compound, space group, case, functional, remark, magnetic moment per atom [μB per atom]
MgMn2Se3, Cmcm, "+3% biaxial strain in the (001) plane, other dimensions held", DFT (PBEsol), -, 0.00
TiCoBi, F-43m, on the lattice of ZrCoBi, rSCAN, -, 0.00
Y2MnCoPb2, P-4m2, -, DFT (PBEsol), -, 0.71
TiZn2, P63/mmc, on the lattice of TiMn2, r2SCAN meta-GGA, doubtful, 0.44
InVCSn, P3m1, -, revPBE, -, 0.28
ReRu, Pm-3m, -, DFT (PBEsol), doubtful, 0.11
KCr7O12, R-3, -, r2SCAN meta-GGA, -, 0.95
alabandite (manganese sulfide), -, -, SCAN, not the ground state, 2.45
CrFeO3, R-3, -, PBE+U, -, 0.40
La2Fe3AlSi, P21/c, -, DFT (PBE), -, 0.74
TiCrCN, P4/mmm, -, LAK, not the ground state, 0.73
IrCo2Ni, P-6m2, -, r2SCAN meta-GGA, -, 1.29